DFT results

[PBEsol+U] Hf6CO2 (P-31m): density of states within about 0.2 eV of the Fermi level = 0.788 states/eV per atom
[WC] Sn2Rh (I4/mcm), +1% biaxial strain in the (001) plane: density of states within about 0.2 eV of the Fermi level = 0.409 states/eV per atom
[HSE06] Ta5Ni (C2/m): density of states within about 0.2 eV of the Fermi level = 0.590 states/eV per atom
[LDA] SnTi2 (I4/mmm): density of states within about 0.2 eV of the Fermi level = 1.079 states/eV per atom, mean Fermi velocity = 1.869 10⁵ m/s
[GGA-PBEsol] Ti3SeS (Cmcm) (remark: doubtful): density of states within about 0.2 eV of the Fermi level = 0.462 states/eV per atom
[r²SCAN] Ru3Ta2La (P4/mmm): density of states within about 0.2 eV of the Fermi level = 0.613 states/eV per atom, Drude plasma energy (mean over directions) = 4.558 eV, Drude plasma energy (in the basal plane) = 4.748 eV, Drude plasma energy (along c) = 4.153 eV, resistivity times mean free path, ρλ (mean over directions) = 12.58 10⁻¹⁶ Ω m², resistivity times mean free path, ρλ (in the basal plane) = 12.26 10⁻¹⁶ Ω m²
[r2SCAN+D3(BJ)-ATM] Sc2O (I4_1/amd): density of states within about 0.2 eV of the Fermi level = 0.578 states/eV per atom
[r²SCAN] GaPtCa2N (P4/mmm): density of states within about 0.2 eV of the Fermi level = 0.656 states/eV per atom